First-principles data

crystal	symmetry	system	functional	remark	result
Zr2CN	P4/mmm	neutral Zr vacancy (next to 4 C and 2 N), 32-atom cell	r²SCAN	-	D(E) averaged from about 0.4 eV below to about 0.4 eV above EF 0.211 states/eV per atom
NbTaCr2Se8	Pm	-	MS2	-	D(E) averaged from about 0.4 eV below to about 0.4 eV above EF 0.277 states/eV per atom; electron spin polarization in an energy window around EF 2.96 %; highest spin magnetic moment among all atomic sites 2.571 Bohr magnetons
C49 hafnium disilicide	-	Va_Si (q = 0) (next to 4 Hf and 4 Si), 30 atoms per supercell	PBEsol	-	D(E) averaged from about 0.4 eV below to about 0.4 eV above EF 0.251 states/eV per atom
D03 AlCu3	-	Co_Cu (next to 4 Al and 4 Cu), 1-in-24 replacement	PBE	doubtful: the k-mesh, or the interpolation on it, may be too coarse	D(E) averaged from about 0.4 eV below to about 0.4 eV above EF 0.278 states/eV per atom
Co4NbTi	F-43m	Au_Co, 1-in-16 replacement	LDA	-	D(E) averaged from about 0.4 eV below to about 0.4 eV above EF 1.343 states/eV per atom
C15 Ir2Y	Fd-3m	Ni_Ir, 1-in-16 replacement	PBE	-	D(E) averaged from about 0.4 eV below to about 0.4 eV above EF 0.699 states/eV per atom
Ag3Zn	P63/mmc	-	PBEsol+D3	-	D(E) averaged from about 0.4 eV below to about 0.4 eV above EF 0.278 states/eV per atom
CoFe7	Im-3m	-	PBEsol	-	D(E) averaged from about 0.4 eV below to about 0.4 eV above EF 0.833 states/eV per atom; electron spin polarization in an energy window around EF 18.89 %; highest spin magnetic moment among all atomic sites 2.352 Bohr magnetons